Within PBEsol ΔSCF on r²SCAN+rVV10 geometries, a C atom (bonded to 3 H and B; C-B 1.64 Å) of intact adsorbed BMe3 on (2×2)-O_hcp/Ru(0001) at θ_O = 0.25 (coverage 0.99 per nm²) (remark: not checked against measurements) is found to have a core-level C 1s binding-energy shift (relative to C bonded to 3 H and B in gaseous BMe3, after adding the adsorbate-free surface's work function) of -1.96 eV. Within HSE06 ΔSCF on r²SCAN+rVV10 geometries, a C atom (in a molecule with no bond to the surface; bonded to H and 2 N) of intact adsorbed imidazole on α-cristobalite SiO$_{2}$(101) slab with single (Q3) silanols at a coverage of 4.9 nm⁻² (coverage 0.61 per nm²) (remark: not checked against measurements) is found to have a core-level C 1s binding-energy shift (relative to C bonded to H and 2 N in gaseous imidazole) of -0.09 eV. A C atom (bonded to 3 H and Si) of intact adsorbed SiMeCl3 on amorphous Al$_{2}$O$_{3}$ surface at a coverage of 7.2 OH per nm² (coverage 0.90 per nm²) was studied in r²SCAN ΔSCF on r²SCAN+rVV10 geometries (remark: not checked against measurements; one small patch, and a learned potential made the glass; the surface is metastable, as it has a lower form; at best metastable, as a reacted form is lower; a bond of the surface opens), where its core-level C 1s binding-energy shift (relative to C bonded to 3 H and Si in gaseous SiMeCl3) equals -1.78 eV, its initial-state part of the C 1s shift (relative to C bonded to 3 H and Si in gaseous SiMeCl3) equals -0.92 eV and its final-state (screening) part of the C 1s shift (relative to C bonded to 3 H and Si in gaseous SiMeCl3) equals -0.86 eV. Within PBEsol ΔSCF on r²SCAN+rVV10 geometries, a C atom (bonded to 2 H, N and C) of intact adsorbed (3-dimethylaminopropyl)dimethylindium on bare a-InGaZnO$_{4}$ (coverage 0.86 per nm²) (remark: not checked against measurements; one small patch, and a learned potential made the glass; partly dissociated, with a bond stretched by over 18%; at best metastable, as a reacted form is lower) is found to have a core-level C 1s binding-energy shift (relative to C bonded to 2 H, N and C in gaseous InMe2(dmp)) of 0.81 eV. A C atom (bonded to 2 H and 2 C; one of 2 alike) of intact adsorbed 3-hexyne on bare (110)-oriented tungsten surface (coverage 0.88 per nm²) was studied in RPBE ΔSCF on r²SCAN+rVV10 geometries (remark: not checked against measurements), where its core-level C 1s binding-energy shift (relative to C bonded to 2 H and 2 C in gaseous hexyne, after adding the adsorbate-free surface's work function) equals -1.64 eV. A C atom (in C3H9Si; bonded to 3 H and Si; one of 3 alike) of the adsorbed product of the step O-H* + SiMe3Cl → O-SiMe3* + HCl on hydroxylated m-HfO$_{2}$(-111) with terminal and bridging OH coverages of 2.3 and 2.3 nm⁻² (coverage 0.76 per nm²) was studied in PBEsol ΔSCF on r²SCAN+rVV10 geometries (remark: not checked against measurements; the product may have lower forms), where its ΔBE(C 1s) vs. C bonded to 3 H and 1 Si in Me3SiCl(g) equals -1.08 eV. Within PBEsol ΔSCF on r²SCAN+rVV10 geometries, a C atom (bonded to O and Mo; one of 5 alike) of intact adsorbed Mo(CO)6 on O-covered Mo(110) (0.50 ML, threefold sites, 2×1) (coverage 0.89 per nm²) (remark: not checked against measurements; at best metastable, as a reacted form is lower) is found to have a C 1s core-level shift (work function of the adsorbate-free surface added) with respect to C bound to O and Mo in gaseous molybdenum hexacarbonyl of -2.06 eV. Within PBEsol ΔSCF on r²SCAN+rVV10 geometries, a C atom (in C4H10Al; bonded to 3 H and C; one of 2 alike) of reacted AlEt3 (split into C4H10AlCl (with Cl from the slab, with no bond to the surface) and C2H5 (on Si)) on chlorine-passivated Si(100)-2×1 surface with a single Cl on every dimer atom (coverage 0.85 per nm²) (remark: not checked against measurements; other products may be lower) is found to have a C 1s binding energy shift relative to C bonded to 3 H and C in gas-phase AlEt3 of -0.94 eV.